scalar-relativistic Hartree-Fock predicts that the Li + W system (two neutral atoms in free space) (lowest-energy state found, separate α and β spatial orbitals) (remark: unlike r2SCAN's) has an excess of α over β electrons at an interatomic distance of 0.4 Å of 3, an excess of α over β electrons at an interatomic distance of 1.4 Å of 5 and an excess of α over β electrons at an interatomic distance of 1.5 Å of 5. scalar-relativistic r2SCAN gives an isolated pair of neutral K and As atoms (lowest electronic state found, spin-unrestricted) an excess of α over β electrons at an interatomic distance of 1.8 Å of 0.00, an excess of α over β electrons at an interatomic distance of 2 Å of 0.00, an excess of α over β electrons at an interatomic distance of 2.2 Å of 2, an excess of α over β electrons at an interatomic distance of 2.4 Å of 2 and an excess of α over β electrons at an interatomic distance of 2.6 Å of 2. scalar-relativistic r2SCAN predicts that an isolated pair of neutral He and La atoms (lowest electronic state found, spin-unrestricted) has an excess of α over β electrons at an interatomic distance of 0.6 Å of 3, an excess of α over β electrons at an interatomic distance of 0.7 Å of 3, an excess of α over β electrons at an interatomic distance of 0.8 Å of 3, an excess of α over β electrons at an interatomic distance of 0.9 Å of 3, an excess of α over β electrons at an interatomic distance of 1 Å of 3 and an excess of α over β electrons at an interatomic distance of 1.1 Å of 3. scalar-relativistic MP2 predicts that the Si + Ag system (two neutral atoms in free space) (lowest-energy state found, separate α and β spatial orbitals) (remark: less sure, as one determinant describes the pair poorly; unlike r2SCAN's) has an excess of α over β electrons at an interatomic distance of 0.8 Å of 3. scalar-relativistic MP2 gives the Kr + Zr system (two neutral atoms in free space) (lowest-energy state found, separate α and β spatial orbitals) (remark: unlike r2SCAN's) an excess of α over β electrons at an interatomic distance of 2.6 Å of 2, an excess of α over β electrons at an interatomic distance of 2.8 Å of 2 and an excess of α over β electrons at an interatomic distance of 3 Å of 2. scalar-relativistic r2SCAN predicts that the Zr + Pt system (two neutral atoms in free space) (lowest-energy state found, separate α and β spatial orbitals) has an excess of α over β electrons at an interatomic distance of 1.6 Å of 2, an excess of α over β electrons at an interatomic distance of 1.8 Å of 2 and an excess of α over β electrons at an interatomic distance of 2 Å of 2. scalar-relativistic Hartree-Fock predicts that the Kr + Nb system (two neutral atoms in free space) (lowest-energy state found, separate α and β spatial orbitals) (remark: unlike r2SCAN's) has an excess of α over β electrons at an interatomic distance of 1.1 Å of 5, an excess of α over β electrons at an interatomic distance of 1.2 Å of 5, an excess of α over β electrons at an interatomic distance of 1.3 Å of 5 and an excess of α over β electrons at an interatomic distance of 1.5 Å of 5. scalar-relativistic Hartree-Fock predicts that the Cl + Ge system (two neutral atoms in free space) (lowest-energy state found, separate α and β spatial orbitals) (remark: unlike r2SCAN's) has an excess of α over β electrons at an interatomic distance of 0.45 Å of 3. scalar-relativistic r2SCAN gives the He + Ba system (two neutral atoms in free space) (lowest-energy state found, separate α and β spatial orbitals) an excess of α over β electrons at an interatomic distance of 0.125 Å of 0.00, an excess of α over β electrons at an interatomic distance of 0.15 Å of 0.00, an excess of α over β electrons at an interatomic distance of 0.2 Å of 2, an excess of α over β electrons at an interatomic distance of 0.25 Å of 2, an excess of α over β electrons at an interatomic distance of 0.3 Å of 2 and an excess of α over β electrons at an interatomic distance of 0.35 Å of 0.00. scalar-relativistic r2SCAN gives the Cl + Mn system (two neutral atoms in free space) (lowest-energy state found, separate α and β spatial orbitals) an excess of α over β electrons at an interatomic distance of 1.8 Å of 6 and an excess of α over β electrons at an interatomic distance of 2 Å of 6. scalar-relativistic CCSD(T) gives the S + Zr system (two neutral atoms in free space) (lowest-energy state found, separate α and β spatial orbitals) (remark: unlike r2SCAN's) an excess of α over β electrons at an interatomic distance of 1.3 Å of 2, an excess of α over β electrons at an interatomic distance of 1.4 Å of 0.00, an excess of α over β electrons at an interatomic distance of 1.5 Å of 0.00, an excess of α over β electrons at an interatomic distance of 1.6 Å of 0.00, an excess of α over β electrons at an interatomic distance of 1.8 Å of 0.00 and an excess of α over β electrons at an interatomic distance of 2 Å of 0.00. scalar-relativistic r2SCAN predicts that the Na + Sr system (two neutral atoms in free space) (lowest-energy state found, separate α and β spatial orbitals) has an excess of α over β electrons at an interatomic distance of 0.5 Å of 1, an excess of α over β electrons at an interatomic distance of 0.6 Å of 1, an excess of α over β electrons at an interatomic distance of 0.7 Å of 3, an excess of α over β electrons at an interatomic distance of 0.8 Å of 3, an excess of α over β electrons at an interatomic distance of 0.9 Å of 1 and an excess of α over β electrons at an interatomic distance of 1 Å of 1. scalar-relativistic r2SCAN gives the Be + S system (two neutral atoms in free space) (lowest-energy state found, separate α and β spatial orbitals) an excess of α over β electrons at an interatomic distance of 1.3 Å of 0.00, an excess of α over β electrons at an interatomic distance of 1.4 Å of 0.00 and an excess of α over β electrons at an interatomic distance of 1.5 Å of 0.00. scalar-relativistic r2SCAN gives an isolated pair of neutral Zn and Kr atoms (lowest electronic state found, spin-unrestricted) an excess of α over β electrons at an interatomic distance of 1.2 Å of 0.00, an excess of α over β electrons at an interatomic distance of 1.3 Å of 0.00, an excess of α over β electrons at an interatomic distance of 1.4 Å of 0.00, an excess of α over β electrons at an interatomic distance of 1.5 Å of 0.00, an excess of α over β electrons at an interatomic distance of 1.6 Å of 0.00 and an excess of α over β electrons at an interatomic distance of 1.8 Å of 0.00. scalar-relativistic r2SCAN gives the Sc + Zr system (two neutral atoms in free space) (lowest-energy state found, separate α and β spatial orbitals) an excess of α over β electrons at an interatomic distance of 0.25 Å of 1, an excess of α over β electrons at an interatomic distance of 0.3 Å of 5, an excess of α over β electrons at an interatomic distance of 0.35 Å of 3, an excess of α over β electrons at an interatomic distance of 0.4 Å of 3, an excess of α over β electrons at an interatomic distance of 0.45 Å of 3 and an excess of α over β electrons at an interatomic distance of 0.5 Å of 1. scalar-relativistic r2SCAN gives the He + N system (two neutral atoms in free space) (lowest-energy state found, separate α and β spatial orbitals) an excess of α over β electrons at an interatomic distance of 0.25 Å of 1, an excess of α over β electrons at an interatomic distance of 0.3 Å of 1, an excess of α over β electrons at an interatomic distance of 0.35 Å of 1, an excess of α over β electrons at an interatomic distance of 0.4 Å of 1, an excess of α over β electrons at an interatomic distance of 0.45 Å of 1 and an excess of α over β electrons at an interatomic distance of 0.5 Å of 1. scalar-relativistic LDA gives the Ar + Zr system (two neutral atoms in free space) (lowest-energy state found, separate α and β spatial orbitals) (remark: unlike r2SCAN's) an excess of α over β electrons at an interatomic distance of 1 Å of 0.00, an excess of α over β electrons at an interatomic distance of 1.2 Å of 2, an excess of α over β electrons at an interatomic distance of 1.3 Å of 2, an excess of α over β electrons at an interatomic distance of 1.4 Å of 2, an excess of α over β electrons at an interatomic distance of 1.5 Å of 2 and an excess of α over β electrons at an interatomic distance of 2.2 Å of 2. scalar-relativistic MP2 gives the Tc + Ir system (two neutral atoms in free space) (lowest-energy state found, separate α and β spatial orbitals) (remark: unlike r2SCAN's) an excess of α over β electrons at an interatomic distance of 0.35 Å of 2, an excess of α over β electrons at an interatomic distance of 1.6 Å of 0.00 and an excess of α over β electrons at an interatomic distance of 2 Å of 2. scalar-relativistic CCSD(T) predicts that the La + Au system (two neutral atoms in free space) (lowest-energy state found, separate α and β spatial orbitals) (remark: unlike r2SCAN's) has an excess of α over β electrons at an interatomic distance of 0.8 Å of 4, an excess of α over β electrons at an interatomic distance of 2.2 Å of 0.00 and an excess of α over β electrons at an interatomic distance of 2.4 Å of 0.00. scalar-relativistic r2SCAN gives an isolated pair of neutral F and Ne atoms (lowest electronic state found, spin-unrestricted) an excess of α over β electrons at an interatomic distance of 0.3 Å of 5, an excess of α over β electrons at an interatomic distance of 0.35 Å of 5, an excess of α over β electrons at an interatomic distance of 0.4 Å of 3, an excess of α over β electrons at an interatomic distance of 0.45 Å of 1, an excess of α over β electrons at an interatomic distance of 0.5 Å of 1 and an excess of α over β electrons at an interatomic distance of 0.6 Å of 1. scalar-relativistic CCSD(T) predicts that the Co + Ta system (two neutral atoms in free space) (lowest-energy state found, separate α and β spatial orbitals) (remark: unlike r2SCAN's) has an excess of α over β electrons at an interatomic distance of 1.2 Å of 2. scalar-relativistic Hartree-Fock predicts that an isolated pair of neutral Kr and Pb atoms (lowest electronic state found, spin-unrestricted) (remark: unlike r2SCAN's) has an excess of α over β electrons at an interatomic distance of 0.4 Å of 4. scalar-relativistic Hartree-Fock predicts that the Se + Pb system (two neutral atoms in free space) (lowest-energy state found, separate α and β spatial orbitals) (remark: unlike r2SCAN's) has an excess of α over β electrons at an interatomic distance of 0.4 Å of 4, an excess of α over β electrons at an interatomic distance of 0.45 Å of 4, an excess of α over β electrons at an interatomic distance of 0.5 Å of 4 and an excess of α over β electrons at an interatomic distance of 0.6 Å of 4. scalar-relativistic r2SCAN predicts that the Li + O system (two neutral atoms in free space) (lowest-energy state found, separate α and β spatial orbitals) has an excess of α over β electrons at an interatomic distance of 0.25 Å of 1, an excess of α over β electrons at an interatomic distance of 0.3 Å of 1, an excess of α over β electrons at an interatomic distance of 0.35 Å of 1, an excess of α over β electrons at an interatomic distance of 0.4 Å of 1, an excess of α over β electrons at an interatomic distance of 0.45 Å of 1 and an excess of α over β electrons at an interatomic distance of 0.5 Å of 1. scalar-relativistic r2SCAN predicts that the F + La system (two neutral atoms in free space) (lowest-energy state found, separate α and β spatial orbitals) (remark: spin-contaminated, so the true ground state's may differ) has an excess of α over β electrons at an interatomic distance of 0.7 Å of 2, an excess of α over β electrons at an interatomic distance of 0.8 Å of 0.00, an excess of α over β electrons at an interatomic distance of 0.9 Å of 0.00, an excess of α over β electrons at an interatomic distance of 1.2 Å of 0.00, an excess of α over β electrons at an interatomic distance of 1.3 Å of 0.00 and an excess of α over β electrons at an interatomic distance of 1.4 Å of 0.00. scalar-relativistic r2SCAN predicts that the Si + Ti system (two neutral atoms in free space) (lowest-energy state found, separate α and β spatial orbitals) has an excess of α over β electrons at an interatomic distance of 2 Å of 2. scalar-relativistic r2SCAN predicts that the H + V system (two neutral atoms in free space) (lowest-energy state found, separate α and β spatial orbitals) has an excess of α over β electrons at an interatomic distance of 1.2 Å of 4 and an excess of α over β electrons at an interatomic distance of 1.3 Å of 4. scalar-relativistic r2SCAN gives the Se + Sb system (two neutral atoms in free space) (lowest-energy state found, separate α and β spatial orbitals) an excess of α over β electrons at an interatomic distance of 0.3 Å of 1, an excess of α over β electrons at an interatomic distance of 0.35 Å of 1, an excess of α over β electrons at an interatomic distance of 0.4 Å of 1, an excess of α over β electrons at an interatomic distance of 0.5 Å of 3, an excess of α over β electrons at an interatomic distance of 0.6 Å of 3 and an excess of α over β electrons at an interatomic distance of 0.7 Å of 3. scalar-relativistic CCSD(T) gives the Xe + W system (two neutral atoms in free space) (lowest-energy state found, separate α and β spatial orbitals) (remark: less sure, as one determinant describes the pair poorly; unlike r2SCAN's) an excess of α over β electrons at an interatomic distance of 2.2 Å of 4. scalar-relativistic r2SCAN gives the Ca + In system (two neutral atoms in free space) (lowest-energy state found, separate α and β spatial orbitals) an excess of α over β electrons at an interatomic distance of 0.25 Å of 1, an excess of α over β electrons at an interatomic distance of 0.3 Å of 1, an excess of α over β electrons at an interatomic distance of 0.35 Å of 1, an excess of α over β electrons at an interatomic distance of 0.4 Å of 1, an excess of α over β electrons at an interatomic distance of 0.45 Å of 1 and an excess of α over β electrons at an interatomic distance of 0.5 Å of 3. scalar-relativistic r2SCAN predicts that the Br + Ta system (two neutral atoms in free space) (lowest-energy state found, separate α and β spatial orbitals) has an excess of α over β electrons at an interatomic distance of 0.8 Å of 0.00, an excess of α over β electrons at an interatomic distance of 0.9 Å of 0.00, an excess of α over β electrons at an interatomic distance of 1 Å of 0.00, an excess of α over β electrons at an interatomic distance of 1.1 Å of 0.00, an excess of α over β electrons at an interatomic distance of 1.2 Å of 2 and an excess of α over β electrons at an interatomic distance of 2 Å of 4. scalar-relativistic CCSD(T) gives the Ne + P system (two neutral atoms in free space) (lowest-energy state found, separate α and β spatial orbitals) (remark: unlike r2SCAN's) an excess of α over β electrons at an interatomic distance of 1.8 Å of 1.